## a-InGaZnO (In:Ga:Zn = 1:4:1), Ga atom (with a share of the trapped electrons; neighbours O at 1.96, 1.96 and 1.96 Å; nearest metal In at 2.67 Å; 1.53 Å from the defect) at an O vacancy with one H 2.0 Å away (charge -1; as H on metal; the missing O was bonded to 1 In and 2 Ga; the metals nearest to the vacant site are Ga at 1.5 Å, In at 1.6 Å, Ga at 2.3 Å, Ga at 3.3 Å and Zn at 3.6 Å)
LAK ΔSCF on r2SCAN geometries results
remark: not checked against measurements; a learned potential made the glass; metals trap two of the electrons, and in HSE06 such forms are almost never as stable as charge +1; without the cell's charged background, about 0.2 eV higher per unit of positive charge
core-level Ga 2p binding-energy shift (relative to its element's mean in the defect-free film): 0.18 eV